Calculated properties

| compound | space group | theory | result |
|---|---|---|---|
| SbTeSe | C2/m, #12 | r2SCAN+rVV10 | avg. on-site spring constant k of Sb 95 N/m; avg. on-site spring constant k of Te 75 N/m; avg. on-site spring constant k of Se 87 N/m |
| CuMnCr$_4$Se$_8$ | F$\bar{4}$3m, #216 | r2SCAN | avg. on-site spring constant k of Cu 69 N/m; avg. on-site spring constant k of Mn 120 N/m; avg. on-site spring constant k of Cr 150 N/m; avg. on-site spring constant k of Se 127 N/m |
| MnSO4·H2O | C2/c | r2SCAN+U | avg. on-site spring constant k of Mn 144 N/m; avg. on-site spring constant k of H 251 N/m; avg. on-site spring constant k of S 1234 N/m; avg. on-site spring constant k of O 399 N/m |
| Ag2Ta4O11 | R-3c | r2SCAN | avg. on-site spring constant k of Ag 30 N/m; avg. on-site spring constant k of Ta 459 N/m; avg. on-site spring constant k of O 231 N/m |
| titanium oxyfluoride | C222$_1$, #20 | r2SCAN+rVV10 | avg. on-site spring constant k of Ti 450 N/m; avg. on-site spring constant k of O 253 N/m; avg. on-site spring constant k of F 134 N/m |
| TlBS2 | R-3m | r2SCAN | avg. on-site spring constant k of Tl 25 N/m; avg. on-site spring constant k of B 243 N/m; avg. on-site spring constant k of S 181 N/m |
| Mn11Pd21 | P4/mmm | r2SCAN | avg. on-site spring constant k of Mn 99 N/m; avg. on-site spring constant k of Pd 133 N/m |
| BiAlBr6 | P-1 | r2SCAN+rVV10 | avg. on-site spring constant k of Bi 114 N/m; avg. on-site spring constant k of Al 206 N/m; avg. on-site spring constant k of Br 74 N/m |
| auricupride (Cu$_3$Au) | - | r2SCAN | avg. on-site spring constant k of Cu 96 N/m; avg. on-site spring constant k of Au 162 N/m |
| cesium hydrogen selenate | P2$_1$/c, #14 | r2SCAN | avg. on-site spring constant k of Cs 29 N/m; avg. on-site spring constant k of H 197 N/m; avg. on-site spring constant k of Se 956 N/m; avg. on-site spring constant k of O 292 N/m |
| CaCoOS | P6$_3$mc, #186 | r2SCAN | avg. on-site spring constant k of Ca 116 N/m; avg. on-site spring constant k of Co 173 N/m; avg. on-site spring constant k of O 163 N/m; avg. on-site spring constant k of S 135 N/m |
| pyroxene SrMnGe$_2$O$_6$ | - | r2SCAN+U | avg. on-site spring constant k of Sr 118 N/m; avg. on-site spring constant k of Mn 145 N/m; avg. on-site spring constant k of Ge 567 N/m; avg. on-site spring constant k of O 241 N/m |
| Sm2O2S | P-3m1 | r2SCAN | avg. on-site spring constant k of Sm 213 N/m; avg. on-site spring constant k of O 160 N/m; avg. on-site spring constant k of S 110 N/m |
| Ba$_3$Sc$_2$F$_{12}$ | P4/mbm, #127 | r2SCAN | avg. on-site spring constant k of Ba 103 N/m; avg. on-site spring constant k of Sc 298 N/m; avg. on-site spring constant k of F 95 N/m |
| fluor-topaz (Al$_2$SiO$_4$F$_2$) | - | r2SCAN | avg. on-site spring constant k of Al 364 N/m; avg. on-site spring constant k of Si 724 N/m; avg. on-site spring constant k of O 352 N/m; avg. on-site spring constant k of F 196 N/m |
| SrAlTaO$_5$ | C2/c, #15 | r2SCAN | avg. on-site spring constant k of Sr 128 N/m; avg. on-site spring constant k of Al 420 N/m; avg. on-site spring constant k of Ta 517 N/m; avg. on-site spring constant k of O 244 N/m |
| Ca2SiSe4 | Ama2 | r2SCAN+rVV10 | avg. on-site spring constant k of Ca 62 N/m; avg. on-site spring constant k of Si 254 N/m; avg. on-site spring constant k of Se 118 N/m |
| ordered Mg$_{0.75}$Zn$_{0.25}$Se | P$\bar{4}$3m, #215 | r2SCAN+rVV10 | avg. on-site spring constant k of Mg 102 N/m; avg. on-site spring constant k of Zn 91 N/m; avg. on-site spring constant k of Se 120 N/m |
| Cs$_2$HfGe$_3$O$_9$ | P6$_3$/m, #176 | r2SCAN | avg. on-site spring constant k of Cs 35 N/m; avg. on-site spring constant k of Hf 373 N/m; avg. on-site spring constant k of Ge 596 N/m; avg. on-site spring constant k of O 262 N/m |
| SiH | P$\bar{3}$m1, #164 | r2SCAN+rVV10 | avg. on-site spring constant k of Si 285 N/m; avg. on-site spring constant k of H 107 N/m |
| niobium dioxyfluoride | Cc, #9 | r2SCAN | avg. on-site spring constant k of Nb 532 N/m; avg. on-site spring constant k of O 236 N/m; avg. on-site spring constant k of F 101 N/m |
| lithium erbium tetraphosphate | C2/c, #15 | r2SCAN | avg. on-site spring constant k of Li 66 N/m; avg. on-site spring constant k of Er 214 N/m; avg. on-site spring constant k of P 1047 N/m; avg. on-site spring constant k of O 397 N/m |
| BaZnSn | P6$_3$/mmc, #194 | r2SCAN | avg. on-site spring constant k of Ba 48 N/m; avg. on-site spring constant k of Zn 63 N/m; avg. on-site spring constant k of Sn 84 N/m |
| perovskite calcium hafnium sulfide | - | r2SCAN | avg. on-site spring constant k of Ca 69 N/m; avg. on-site spring constant k of Hf 175 N/m; avg. on-site spring constant k of S 116 N/m |
| YAgTe$_2$ | P$\bar{4}$2$_1$m, #113 | r2SCAN+rVV10 | avg. on-site spring constant k of Ag 34 N/m; avg. on-site spring constant k of Y 97 N/m; avg. on-site spring constant k of Te 93 N/m |
| high-temperature barium metasilicate | - | r2SCAN | avg. on-site spring constant k of Ba 90 N/m; avg. on-site spring constant k of Si 746 N/m; avg. on-site spring constant k of O 293 N/m |
| Li4SrP2 | R-3m | r2SCAN | avg. on-site spring constant k of Li 52 N/m; avg. on-site spring constant k of Sr 72 N/m; avg. on-site spring constant k of P 93 N/m |
| Ba$_2$GaSbO$_6$ | Fm$\bar{3}$m, #225 | r2SCAN | avg. on-site spring constant k of Ba 144 N/m; avg. on-site spring constant k of Ga 182 N/m; avg. on-site spring constant k of Sb 531 N/m; avg. on-site spring constant k of O 163 N/m |
| MnSc$_2$Se$_2$S$_2$ | Cm, #8 | r2SCAN | avg. on-site spring constant k of Mn 63 N/m; avg. on-site spring constant k of Sc 130 N/m; avg. on-site spring constant k of Se 111 N/m; avg. on-site spring constant k of S 108 N/m |
| Cs$_2$Na$_2$IrO$_4$ | C2/m, #12 | r2SCAN | avg. on-site spring constant k of Cs 47 N/m; avg. on-site spring constant k of Na 56 N/m; avg. on-site spring constant k of Ir 500 N/m; avg. on-site spring constant k of O 164 N/m |
| Mg$_4$VO$_5$ | I4/m, #87 | r2SCAN+U | avg. on-site spring constant k of Mg 182 N/m; avg. on-site spring constant k of V 284 N/m; avg. on-site spring constant k of O 197 N/m |
| Sr$_2$Bi$_2$O$_5$ | P2$_1$/m, #11 | r2SCAN | avg. on-site spring constant k of Sr 111 N/m; avg. on-site spring constant k of Bi 322 N/m; avg. on-site spring constant k of O 148 N/m |